DFT results

Pt3Cu4Sn (C2/m) by r²SCAN → formation energy -0.21 eV per atom
BaNi4InO7 (F-43m), moments at tetrahedral angles by GGA-PBEsol (remark: doubtful) → energy relative to the FM-initialized state 54.91 meV per Ni atom